{"compound": "K2US4", "space_group": "I4/mmm", "method": "DFT (r2SCAN)", "total magnetic moment per atom [μ_B/atom]": 0.0}
{"compound": "Mg15Ni14O32", "space_group": "R32", "method": "r²SCAN+U", "total magnetic moment per atom [μ_B/atom]": 0.1}
{"compound": "PbBi2Se4", "space_group": "R-3m", "method": "r²SCAN+rVV10", "total magnetic moment per atom [μ_B/atom]": 0.0}
{"compound": "wolframite-type MgMoO4", "method": "hybrid DFT (HSE06)", "total magnetic moment per atom [μ_B/atom]": 0.0}
{"compound": "MgSnAs8", "space_group": "C2221", "method": "r²SCAN+rVV10", "total magnetic moment per atom [μ_B/atom]": 0.0}
{"compound": "Sr2Al2TaNbO10", "space_group": "P2/c", "method": "DFT (r2SCAN)", "total magnetic moment per atom [μ_B/atom]": 0.0}
{"compound": "Li2Ni2H3", "space_group": "Cmmm", "method": "DFT (r2SCAN)", "total magnetic moment per atom [μ_B/atom]": 0.0}
{"compound": "IrGa3", "space_group": "P42/mnm", "method": "DFT (r2SCAN)", "total magnetic moment per atom [μ_B/atom]": 0.0}
{"compound": "K2BaS2", "space_group": "P-3m1", "method": "hybrid DFT (HSE06)", "total magnetic moment per atom [μ_B/atom]": 0.0}
{"compound": "Sc15Os5C19", "space_group": "P2/m", "method": "r²SCAN+rVV10", "total magnetic moment per atom [μ_B/atom]": 0.0}
{"compound": "LiNbB4", "space_group": "Immm", "method": "DFT-PBEsol", "total magnetic moment per atom [μ_B/atom]": 0.0}
{"compound": "Hg5Al2Te8", "space_group": "I-4m2", "method": "DFT (r2SCAN)", "total magnetic moment per atom [μ_B/atom]": 0.0}